{"formula": "K2CdTl3", "sg": "Cm, monoclinic", "xc": "r2SCAN", "ε_2^inter(0.5 eV)": 42, "ε_2^inter(0.75 eV)": 27, "ε_2^inter(1 eV)": 21, "ε_2^inter(1.25 eV)": 21, "ε_2^inter(1.5 eV)": 18, "ε_2^inter(2 eV)": 18}
{"formula": "HfTiRh", "sg": "P4/nmm, tetragonal", "xc": "r2SCAN", "ε_2^inter(3 eV)": 15, "ε_2^inter(5 eV)": 10}
{"formula": "CaCu2Si", "sg": "Cmcm, orthorhombic", "xc": "r2SCAN", "ε_2^inter(0.5 eV)": 40, "ε_2^inter(0.75 eV)": 33, "ε_2^inter(1 eV)": 23, "ε_2^inter(1.25 eV)": 14, "ε_2^inter(1.5 eV)": 8.2, "ε_2^inter(2 eV)": 8.3}
{"formula": "ZrTaAl4", "sg": "F-43m", "xc": "r2SCAN", "ε_2^inter(0.5 eV)": 73, "ε_2^inter(0.75 eV)": 35, "ε_2^inter(1 eV)": 30, "ε_2^inter(1.25 eV)": 22, "ε_2^inter(1.5 eV)": 20, "ε_2^inter(2 eV)": 26}
{"formula": "ScAu4Zn2Al", "sg": "R-3m, rhombohedral", "xc": "r2SCAN", "ε_2^inter(0.5 eV)": 94, "ε_2^inter(0.75 eV)": 69, "ε_2^inter(1 eV)": 39, "ε_2^inter(1.25 eV)": 24, "ε_2^inter(1.5 eV)": 20, "ε_2^inter(2 eV)": 15}
{"formula": "Hf2PdAl8", "sg": "P4/mmm, tetragonal", "xc": "r2SCAN", "ε_2^inter(3 eV)": 19, "ε_2^inter(5 eV)": 11}
{"formula": "Rh2FeSi", "sg": "I4/mmm", "xc": "r2SCAN", "ε_2^inter(3 eV)": 20, "ε_2^inter(5 eV)": 7.7}
{"formula": "IrIn4S2", "sg": "C2/m, monoclinic", "xc": "r2SCAN+rVV10", "ε_2^inter(0.5 eV)": 4.1, "ε_2^inter(0.75 eV)": 15, "ε_2^inter(1 eV)": 17, "ε_2^inter(1.25 eV)": 14, "ε_2^inter(1.5 eV)": 10, "ε_2^inter(2 eV)": 6.7}
{"formula": "NdCo4B", "sg": "P6/mmm", "xc": "r2SCAN", "ε_2^inter(0.5 eV)": 85, "ε_2^inter(0.75 eV)": 57, "ε_2^inter(1 eV)": 44, "ε_2^inter(1.25 eV)": 33, "ε_2^inter(1.5 eV)": 31, "ε_2^inter(2 eV)": 23}
{"formula": "La6CuAl", "sg": "I4/mmm, tetragonal", "xc": "r2SCAN", "ε_2^inter(3 eV)": 9.6, "ε_2^inter(5 eV)": 3.8}
{"formula": "Nb4SnB3", "sg": "P63/mmc", "xc": "r2SCAN", "ε_2^inter(0.5 eV)": 38, "ε_2^inter(0.75 eV)": 31, "ε_2^inter(1 eV)": 35, "ε_2^inter(1.25 eV)": 29, "ε_2^inter(1.5 eV)": 22, "ε_2^inter(2 eV)": 22}
{"formula": "Ca2PdGe", "sg": "P21/m", "xc": "r2SCAN", "ε_2^inter(0.5 eV)": 14, "ε_2^inter(0.75 eV)": 14, "ε_2^inter(1 eV)": 14, "ε_2^inter(1.25 eV)": 26, "ε_2^inter(1.5 eV)": 27, "ε_2^inter(2 eV)": 13}